DFT results

Calculations on Hf$_2$S (dihafnium sulfide) [P6$_3$/mmc, No. 194] (compare: mixture) with LDA against the same mixture yield a formation energy with respect to competing phases (LDA) of 11 meV atom⁻¹. With GGA-PBE, we obtain for Ge1 Li1 Mg2 [Fm$\bar{3}$m, No. 225] a total magnetic moment per atom of 0.00 μB/atom. Calculations on RbLuS2 [R-3m] with r2SCAN+rVV10 yield an elastic shear modulus of 33 GPa and a tensile modulus of 81 GPa. With r2SCAN+rVV10, we obtain for tetragonal LaOF [P4/nmm] a density of 6.15 g/cm³ and a cohesive energy E$_c$ of 6.77 eV atom⁻¹. In the lab, LaOF (CaF2 type, Fm-3m) shows a density of 6 g/cm³ (X-ray density from lattice constants, X-ray diffraction). With r²SCAN, we obtain for VF$_4$ (vanadium(IV) fluoride) [P2$_1$/c, No. 14] (bands: r2scan) a bandwidth W of the frontier d states of 0.97 eV, a largest transfer integral within the frontier d-band manifold of 0.121 eV and an energy spread of the frontier d-orbital levels of 0.00 eV. With HSE06, we obtain for Sm$_2$O$_3$ (samarium(III) oxide) [R$\bar{3}$c, No. 167] (remark: 4f levels left out) a calculated band gap of 5.41 eV. Experiment gives Sm2O3 (phase not stated) a band gap of 4.9 eV. With HSE06, we obtain for Ca3MgSe4 [I4/mmm] a total magnetic moment per atom of 0.00 μB/atom. With r²SCAN, we obtain for Cr1 P1 V1 [P$\bar{6}$2m, No. 189] a bulk elastic modulus of 202 GPa. Calculations on Cu2(OH)3Cl [P21/m] with a test of r2SCAN+rVV10's magnetic order (no splitting calculated) yield an average altermagnetic spin splitting (HSE06) of 0.000 eV. Calculations on Br1 Ir1 Se2 [Pnma, No. 62] with HSE06 yield a calculated band gap of 0.58 eV. With r2SCAN+rVV10, we obtain for O4 Ta1 V1 [I4$_1$md, No. 109] an atomic volume of 11.0 Å³ per atom. Calculations on AgI (silver(I) iodide) [P3m1, No. 156] with DD-r2SCANH with spin-orbit coupling yield a calculated band gap of 1.84 eV. Experiment gives AgI (wurtzite, P63mc) a band gap of 2.8 eV (300 K).